Simulation summary

Ir6Zn3ZrAl2 in Immm (-1.5% biaxial strain in the (100) plane) was studied in r²SCAN, where its density of states within about 0.4 eV of the Fermi level equals 0.215 states/eV per atom, its energy relative to the unstrained cell equals 8.912 meV/atom and its mean in-plane stress, positive in tension equals -7.014 GPa.
KSnFI2 in P21/m ((001)-plane biaxial strain: -3%) was studied in r2SCAN+D3(BJ), where its volume equals 31 Å³ per atom.
TiV2CN2 in P3m1 (same cell size and shape as TiW2CN2) was studied in PET-OMat-S (machine-learned potential) (remark: without LO-TO splitting), where its highest zone-center phonon frequency equals 582 cm⁻¹.
Within mBEEF, NbNiCuAl in F-43m is found to have a volume of 13 Å³ per atom.
Within HSE, Mg2AgGaTe4 in I-42m (ε_[001] = +3%, uniaxial) is found to have a volume of 33 Å³ per atom.
CaYCuAl in F-43m was studied in GGA-PBEsol (remark: without LO-TO splitting), where its highest zone-center phonon frequency equals 249 cm⁻¹.
Within CHGNet 0.3.0 (machine-learned potential), AlGe2Sb in I-42d (+1.6% (001) biaxial strain, out-of-plane dimension fixed) (remark: doubtful: it relaxed to a cell whose proportions differ from the given one's by over 8%) is found to have a lowest optical phonon at the zone centre (negative if imaginary) of 25.88 cm⁻¹.
Within r²SCAN, Ti2AlN in P63/mmc (-1% biaxial strain in the (0001) plane) is found to have a lowest optical phonon at the zone centre (negative if imaginary) of 108.7 cm⁻¹.
Ni2Al in Cmc21 (at 10 GPa) was studied in r²SCAN, where its density of states within about 0.2 eV of the Fermi level equals 0.680 states/eV per atom.
AgSnSb in P3m1 was studied in RPA@r2SCAN (remark: doubtful: it includes the strain energy of another functional's geometry), where its formation energy equals 0.2 eV per atom.
Within HSE, RhPdAg4 in Pmmm is found to have a volume of 17 Å³ per atom.
BeZn3S4 in P-43m was studied in GGA-PBEsol (remark: doubtful: two programs disagree under PBEsol), where its lowest optical phonon at the zone centre (negative if imaginary) equals 92.98 cm⁻¹.